DFT results

compound; system; method; remark; transport cross-section σ_tr at E = 100 eV [Å²]; transport cross-section σ_tr at E = 300 eV [Å²]; transport cross-section σ_tr at E = 1000 eV [Å²]; transport cross-section σ_tr at E = 3000 eV [Å²]
an isolated pair of neutral Tc and Bi atoms; lowest electronic state found, classical scattering by the repulsive part of the potential, by centre-of-mass energy; scalar-relativistic LDA; not checked against measurements; 5.73; 3.72; 2.12; 1.19
Ti–Fe pair (neutral atoms, isolated); lowest electronic state found, classical scattering, repulsive part of the potential, vs. center-of-mass energy; scalar-relativistic LDA; not checked against measurements; 2.72; 1.75; 0.984; 0.496
an isolated pair of neutral Br and Te atoms; lowest electronic state found, classical scattering by the repulsive part of the potential, by centre-of-mass energy; scalar-relativistic PBE0; not checked against measurements; 5.22; 3.24; 1.79; 0.933
Si–Cl pair (neutral atoms, isolated); lowest electronic state found, classical scattering, repulsive part of the potential, vs. center-of-mass energy; scalar-relativistic r2SCAN; not checked against measurements; 3.16; 1.67; 0.744; 0.310